bare, unpassivated (0001) surface of the α polymorph of Al2O3, I atom (bonded to Ti) of intact adsorbed TiI4, at a coverage of 0.73/nm² by r2SCAN on r2SCAN+rVV10 geometries (remark: partly dissociated, with a bond stretched by over 18%; at best metastable, as a reacted form is lower) => Bader charge of I (ground state) -0.41 e
Ni (Fm-3m), interstitial I, ferromagnetic, another low site, I takes a site of Ni and pushes that atom out, I next to 13 Ni, host Ni displaced off the lattice sites, 0.00 Å from the nearest ideal Ni site by RPBE => Bader charge of I 0.02 e, Bader volume of I 18.3 Å³, magnetic moment of I 0.04 μB, change in total magnetic moment from the perfect crystal -2.9 μB
HfN (Fm-3m, cubic), I_i diffusion, I on a N site with the N atom pushed out at rest, highest saddle for 3D diffusion, I coordinated by 4 N and 4 Hf, host N and Hf displaced from lattice sites by r2SCAN => Bader charge of I -0.37 e, Bader volume of I 19.4 Å³